{"formula": "Ta2Mo4C3", "sg": "#8", "xc": "PET-OMat-S (machine-learned potential)", "remark": "without LO-TO splitting", "highest optical phonon frequency at Γ [cm^-1]": 667}
{"formula": "Ti3Nb2V2N7", "sg": "#160", "case": "external pressure of 20 GPa", "xc": "LDA", "density of states within about 0.4 eV of the Fermi energy [states/eV per atom]": 0.539}
{"formula": "La2NiHgO6", "sg": "#148", "xc": "CHGNet 0.3.0 (machine-learned potential)", "volume per atom [Å3/atom]": 13.2}
{"formula": "YPd2Al", "sg": "P63/mmc", "xc": "HSE06", "volume per atom [Å3/atom]": 18.8}
{"formula": "C6H5IN2", "sg": "#2", "xc": "PET-MAD-S 1.6+D3(BJ) (machine-learned potential)", "Voigt–Reuss–Hill shear modulus [GPa]": 8.18, "polycrystalline Young's modulus (Hill) [GPa]": 19.83, "Poisson's ratio from the Hill-averaged bulk and shear moduli": 0.213}
{"formula": "CH3N3O2Se", "sg": "#2", "case": "(010)-plane biaxial strain: +0.8%", "xc": "r²SCAN+D3(BJ)", "computed direct band gap [eV]": 3.945}
{"formula": "Fe2Ni", "sg": "P-3m1", "xc": "PBEsol", "magnetization M [μB/atom]": 1.86}
{"formula": "CdGa4Sb4Se", "sg": "#160", "case": "(0001)-plane biaxial strain: +0.8%", "xc": "GW (G0W0@r²SCAN)", "computed VBM–CBM gap [eV]": 0.93}
{"formula": "In3B2SbAs4", "sg": "Imm2", "xc": "MACE-MPA-0 (machine-learned potential)", "Voigt–Reuss–Hill shear modulus [GPa]": 17.29, "polycrystalline Young's modulus (Hill) [GPa]": 47.31, "Poisson's ratio from the Hill-averaged bulk and shear moduli": 0.368, "Vickers hardness predicted by an empirical model [GPa]": 2.611, "longitudinal sound velocity vl (polycrystalline) [km/s]": 3.867, "polycrystalline transverse sound velocity [km/s]": 1.767}
{"formula": "CaCu2O2", "sg": "#141", "xc": "r²SCAN+D4", "reciprocal of the direction-averaged inverse hole effective mass [m0]": 0.620}
{"formula": "PbMgSe2", "sg": "#8", "xc": "GAM", "reciprocal of the direction-averaged inverse hole effective mass [m0]": 0.630}
{"formula": "La2FeGaC", "sg": "P4/mmm", "case": "on the lattice of Sc2FeGaC", "xc": "HISS", "density of states within about 0.2 eV of the Fermi energy [states/eV per atom]": 0.524, "spin polarization near EF [%]": 28.39, "highest spin moment of any atom [μ_B]": 2.333}